DFT results

DFT (r2SCAN) run on Bi3PbO7 (space group C222_1, No. 20) finished: volume = 15.3 Å^3/atom